{"compound": "Bi2Se2S", "space_group": "Pnma", "method": "r2SCAN shifted to the HSE06 gap + spin-orbit coupling", "real part of the refractive index for E ∥ a at 589 nm": 4.96, "b-axis refractive index at 589 nm": 5.23, "index of refraction along c at a wavelength of 589 nm": 5.07}
{"compound": "C12H8Cl2O9Pb2S2", "space_group": "P-1", "method": "r2SCAN+rVV10 shifted to the HSE06 gap", "589 nm refractive index along an indicatrix axis inclined at 36° to a": 1.71, "real part of the refractive index at 589 nm with the electric field 51° off the b axis": 1.94, "refractive index n for 589 nm light polarised at 19° to the c axis": 2.09}
{"compound": "Br2CaI2Na2", "space_group": "C2/m", "method": "r2SCAN+rVV10 shifted to the HSE06 gap", "b-axis refractive index at 589 nm": 1.84, "589 nm refractive index along an indicatrix axis inclined at 12° to a": 1.84, "refractive index n for 589 nm light polarised at 36° to the c axis": 1.90}
{"compound": "strontium ytterbium iodide SrYbI4", "space_group": "P2/m", "method": "r2SCAN+rVV10 shifted to the HSE06 gap", "refractive index n at 589 nm for polarisation normal to (100)": 1.87, "index of refraction along c at a wavelength of 589 nm": 1.93, "b-axis refractive index at 589 nm": 1.93}
{"compound": "LiMnO7P2", "space_group": "C2", "method": "r2SCAN+U shifted to the HSE06 gap", "589 nm refractive index along an indicatrix axis inclined at 23° to a": 1.66, "b-axis refractive index at 589 nm": 1.87, "refractive index n for 589 nm light polarised at 40° to the c axis": 1.88}
{"compound": "strontium lanthanum iron oxide Sr2LaFe3O9", "space_group": "P-3m1", "method": "r2SCAN+U shifted to the HSE06 gap", "real part of the refractive index at 589 nm with the electric field perpendicular to c": 1.79, "index of refraction along c at a wavelength of 589 nm": 1.84}
{"compound": "Rb4P21I", "space_group": "Cmcm", "method": "r2SCAN+rVV10 shifted to the HSE06 gap", "real part of the refractive index for E ∥ a at 589 nm": 2.83, "b-axis refractive index at 589 nm": 2.54, "index of refraction along c at a wavelength of 589 nm": 2.64}
{"compound": "titanium vanadium oxide TiV15O24", "space_group": "P1", "method": "r2SCAN+U shifted to the HSE06 gap", "real part of the refractive index at 589 nm with the electric field 38° off the b axis": 2.45, "589 nm refractive index along an indicatrix axis inclined at 35° to a": 3.05, "refractive index n for 589 nm light polarised at 56° to the c axis": 3.16}
{"compound": "MoO3", "space_group": "R3c", "method": "r2SCAN shifted to the HSE06 gap", "real part of the refractive index at 589 nm with the electric field perpendicular to c": 2.57, "index of refraction along c at a wavelength of 589 nm": 2.21, "lab value": "MoO3 (Pnma): refractive index = 2.3"}
{"compound": "Li2GeBr4", "space_group": "Fdd2", "method": "r2SCAN+rVV10 shifted to the HSE06 gap", "real part of the refractive index for E ∥ a at 589 nm": 2.27, "b-axis refractive index at 589 nm": 2.27, "index of refraction along c at a wavelength of 589 nm": 2.16}
{"compound": "Ca3Fe2Hf2O12Si", "space_group": "I4_1/acd", "method": "r2SCAN+U shifted to the HSE06 gap", "real part of the refractive index at 589 nm with the electric field perpendicular to c": 1.95, "index of refraction along c at a wavelength of 589 nm": 1.93}
{"compound": "lithium iron chloride Li6FeCl8", "space_group": "I4/mmm", "method": "r2SCAN+U shifted to the HSE06 gap", "real part of the refractive index at 589 nm with the electric field perpendicular to c": 1.76, "index of refraction along c at a wavelength of 589 nm": 1.75}
{"compound": "zinc vanadium oxide Zn2VO4", "space_group": "C2/m", "method": "r2SCAN+U shifted to the HSE06 gap", "589 nm refractive index along an indicatrix axis inclined at 15° to a": 2.18, "b-axis refractive index at 589 nm": 2.29, "refractive index n for 589 nm light polarised at 40° to the c axis": 2.47}
{"compound": "lanthanum magnesium hydride LaMg2H7", "space_group": "P4_12_12", "method": "r2SCAN shifted to the HSE06 gap", "real part of the refractive index at 589 nm with the electric field perpendicular to c": 2.36, "index of refraction along c at a wavelength of 589 nm": 2.39}
{"compound": "orthorhombic potassium thioantimonate", "method": "r2SCAN+rVV10 shifted to the HSE06 gap", "real part of the refractive index for E ∥ a at 589 nm": 2.10, "b-axis refractive index at 589 nm": 2.09, "index of refraction along c at a wavelength of 589 nm": 2.10}
{"compound": "C30H24N10O2", "space_group": "P-1", "method": "r2SCAN+rVV10 shifted to the HSE06 gap", "589 nm refractive index along an indicatrix axis inclined at 22° to a": 1.61, "refractive index n for 589 nm light polarised at 42° to the c axis": 1.99, "real part of the refractive index at 589 nm with the electric field 51° off the b axis": 2.08}
{"compound": "Cs3CrBr6", "space_group": "P21/c", "method": "r2SCAN+U+rVV10 shifted to the HSE06 gap", "589 nm refractive index along an indicatrix axis inclined at 15° to a": 1.83, "refractive index n for 589 nm light polarised at 19° to the c axis": 1.84, "b-axis refractive index at 589 nm": 1.84}
{"compound": "double perovskite NiO6RuY2", "method": "r2SCAN+U shifted to the HSE06 gap", "589 nm refractive index along an indicatrix axis inclined at 5° to a": 2.23, "b-axis refractive index at 589 nm": 2.61, "RI at 589 nm (close to the ab-plane normal)": 2.94}
{"compound": "Rb2TcBr5Cl", "space_group": "I4mm", "method": "r2SCAN+rVV10 shifted to the HSE06 gap", "real part of the refractive index at 589 nm with the electric field perpendicular to c": 2.20, "index of refraction along c at a wavelength of 589 nm": 2.12}
{"compound": "AgAsBaTe3", "space_group": "P2_1/m", "method": "r2SCAN+rVV10 shifted to the HSE06 gap", "refractive index n for 589 nm light polarised at 11° to the c axis": 4.63, "589 nm refractive index along an indicatrix axis inclined at 28° to a": 5.11, "b-axis refractive index at 589 nm": 5.65}
{"compound": "C6H10N4O4", "space_group": "P-1", "method": "r2SCAN+rVV10 shifted to the HSE06 gap", "real part of the refractive index at 589 nm with the electric field 32° off the b axis": 1.45, "refractive index n for 589 nm light polarised at 45° to the c axis": 1.71, "589 nm refractive index along an indicatrix axis inclined at 40° to a": 1.79}
{"compound": "FO3SeTb", "space_group": "P2_1/m", "method": "r2SCAN shifted to the HSE06 gap", "589 nm index of refraction with vibration direction approximately normal to (100)": 1.61, "b-axis refractive index at 589 nm": 1.74, "refractive index n for 589 nm light polarised at 8° to the c axis": 1.80}
{"compound": "C12H18O4", "space_group": "Cc", "method": "r2SCAN+rVV10 shifted to the HSE06 gap", "589 nm refractive index along an indicatrix axis inclined at 56° to a": 1.59, "b-axis refractive index at 589 nm": 1.70, "refractive index n for 589 nm light polarised at 30° to the c axis": 1.71}
{"compound": "C20H19Br", "space_group": "Pc", "method": "r2SCAN+rVV10 shifted to the HSE06 gap", "refractive index n for 589 nm light polarised at 4° to the c axis": 1.75, "589 nm index of refraction with vibration direction approximately normal to (100)": 1.91, "b-axis refractive index at 589 nm": 2.07}